Simulation summary

## Mo3V2Nb2 (C2/m)
DFT (r2SCAN) results
magnitude of e²qQ/h at the V site: 0.918 MHz
highest V NQR frequency: 0.188 MHz

## RhMg2Ca (Cmcm)
DFT (r2SCAN) results
magnitude of e²qQ/h at the Mg site: 6.18 MHz
highest Mg NQR frequency: 1.74 MHz
Vzz at the Rh nucleus: -0.88 ×10²¹ V/m²
EFG asymmetry parameter η at the Rh site: 0.37

## potassium bismuth disulfide (KBiS2) (R-3m)
r2SCAN+rVV10 results
magnitude of e²qQ/h at the Bi site: 29.0 MHz
highest Bi NQR frequency: 4.83 MHz
Vzz at the S nucleus: -0.97 ×10²¹ V/m²
EFG asymmetry parameter η at the S site: 0.00
magnitude of e²qQ/h at the S site: 1.62 MHz
highest S NQR frequency: 0.811 MHz

## Al3NaCs2F12 (R-3m)
DFT (r2SCAN) results
magnitude of e²qQ/h at the Na site: 0.218 MHz
highest Na NQR frequency: 0.109 MHz
Vzz at the Al nucleus: -2.78 ×10²¹ V/m²
EFG asymmetry parameter η at the Al site: 0.04
magnitude of e²qQ/h at the Al site: 9.85 MHz
highest Al NQR frequency: 2.95 MHz